We ran r²SCAN on HSE06 geometries on the $\mathrm{Ti_{Hf}}$-$\mathrm{H_{i}}$ complex in ferroelectric orthorhombic hafnium(IV) oxide (charge +2, spin 1/2, about C1 symmetry, nucleus: O with 3 Hf at 2.06 to 2.17 Å, 2.77 Å from the atom with the most spin) (remark: the electron may be partly the host's own) and found that its oxygen-17 quadrupole coupling constant (QCC) is 0.90 MHz and its net spin within the atom's Voronoi cell is 0.033 electrons. We ran r²SCAN+rVV10 on B diffusion along the coincidence interface of Rh(111) with two sheets of graphene (lattice-matched at 13:16 surface cells with a 13.9° twist, mismatch strain of -1.6% and -1.6% taken up by graphene) (remark: the same calculation in r2SCAN missed its lab check; an idealized interface) and found that its activation energy Q for diffusion parallel to [-101], incl. any defect formation is 0.69 eV, its activation energy Q for diffusion parallel to [1-21], incl. any defect formation is 0.69 eV, its activation energy difference relative to bulk diffusion, along the easiest direction is -1.54 eV and its effective boundary activation energy with segregation, Q$_{gb}$ + E$_{seg}$, minus the bulk activation energy (lowest-Q direction) is -2.03 eV. We ran optB88-vdW//rev-vdW-DF2 on the MoSi$_{2}$(110) surface step SiBrI$_{3}$(a) → SiI$_{3}$(a) + Br(a) (tetragonal phase, Mo/Si-terminated) (remark: not checked against measurements) and found that its surface reaction energy ΔE, each adsorbate in its own cell is -0.64 eV. We ran PBEsol on He migration by the interstitial mechanism in rock-salt TaC (Fm-3m) (path: the lowest for long-range travel) (remark: not checked against measurements) and found that its lowest principal value of the migration dipole tensor, P$_{saddle}$ − ⟨P$_{ground}$⟩ with the ground state averaged over its orientations (positive when it dilates the lattice) is -10.6 eV, its ΔP$_{2}$ (ΔP$_{1}$ ≤ ΔP$_{2}$ ≤ ΔP$_{3}$), principal values of the saddle-point elastic dipole minus the orientation-averaged ground-state dipole, positive = expansive is 9.4 eV and its maximum eigenvalue of the elastic dipole difference P$_{saddle}$ − ⟨P$_{gs}$⟩, with ⟨ ⟩ the average over orientations (positive = expansive) is 12.2 eV. When cyclo[CH$_{2}$CHCHCHCHCHCHCH]* + * → cyclo[CCHCH$_{2}$CHCHCHCHCH]* + H* over Rh(100) is calculated with r²SCAN+rVV10//rev-vdW-DF2 (remark: not checked against measurements), the surface reaction energy ΔE, each adsorbate in its own cell is 0.16 eV. When a gain peak (mostly the O-H stretch of OH bonded to two Ga) in the infrared difference spectrum (after less before, reacting groups only, field normal to the surface, 20 cm-1 line width) of the step O-GaMe2* + H2O → O-GaMe(OH)* + CH4 (earlier: GaMe3 binds at O-H and loses Me as CH4) on amorphous InGaZnO4 with 6.9 OH per nm² (1.2 nm² cell) is calculated with r²SCAN+rVV10 (remark: not checked against measurements; one small patch, and a learned potential made the glass; the product may have lower forms), the IR intensity increase ΔI per cell, as one line of the same peak height is 6.9 km/mol. We ran rev-vdW-DF2 on r²SCAN+rVV10 geometries on single Sc atom on free-standing ML 1H-MoSe$_{2}$ with a pair of nearest-neighbour vacant Se columns (remark: not checked against measurements; a trap on the path costs more to leave; assumes that the spin changes freely; leaving the opening costs more) and found that its through-sheet diffusion barrier from where the atom lands is 0.73 eV. When polar orthorhombic (Pca21) ZrO2 with Sn on 6.25% of the cation sites ((001) film at -2% biaxial strain, one quasi-random Zr30Sn2O64 cell, uniform polarization reversal with oxygen crossing the cation planes, through Pbcm) is calculated with HSE06 on r²SCAN+rVV10 geometries (remark: not checked against measurements), the activation barrier for ferroelectric switching is 149.3 meV per formula unit. When atomic B on a single ZrS$_{2}$ sheet (1T polytype, isolated adatom) is calculated with r²SCAN+rVV10 (remark: this method missed its lab check on barriers; may depend on the cell and k-mesh), the activation energy for adatom hopping along the easiest direction is 0.525 eV. We ran rev-vdW-DF2 on an ordered monolayer of the phosphonic acid C12H24F3O3P (R-PO(OH)2 → RPO3H* + ½ H2, R = 12,12,12-trifluorododecyl) on bare Ir(111) (4.49 molecules per nm², 2 per cell) (remark: this kind of calculation missed its lab check; such tilts were far too large) and found that its avg. tail tilt vs. surface normal is 36.5 deg. We ran r²SCAN on HSE06 geometries on the $\mathrm{F_{O}}$-$\mathrm{Ge_{Y}}$ complex in cubic yttrium sesquioxide (Ia-3) (charge -1, spin 1/2, on the Y site with 6 O at a mean 2.28 Å, about C1 symmetry, nucleus: Y with 6 O at 2.28 to 2.32 Å, 3.29 Å from the atom with the most spin) and found that its net spin within the atom's Voronoi cell is 0.051 electrons. When the reaction Hf(MeCp)2(CH3)* → Hf(MeCp)(CH3)* + (MeCp)* on Hf/N-terminated HfN(100) is calculated with r²SCAN+rVV10//rev-vdW-DF2 (remark: this method puts whole depositions too far uphill), the surface reaction energy ΔE, each adsorbate in its own cell is -0.73 eV.